V_O near the a-HfO2/a-In3GaZn2O8 interface, at a depth of 6.6 Å in amorphous In3GaZn2O8 from interface 2, with 1 Ga, 1 In and 1 Zn nearest neighbors by TASK (remark: one site in one model; a metastable level in HSE06; the glass itself may hold the carrier; the defect moves or rebonds away from this site; a nearby site is lower; a lower state of another sort isn't counted; the same calculation in HSE06 missed its lab check) → defect level (+1/0) above EV of a-In3GaZn2O8 0.52 eV
interstitial H near the interface of amorphous Al2O3 on amorphous In3GaZn2O8, 0.2 Å into the amorphous Al2O3 from interface 2, bonded to 1 O at charge +1, bonded to 1 Ga at charge -1 by HISS (remark: one site in one model; one charge is only metastable; the H stays a proton, with its electrons on the stack's own atoms; the same calculation in HSE06 missed its lab check) → defect level (+1/0) above EV of a-In3GaZn2O8 5.12 eV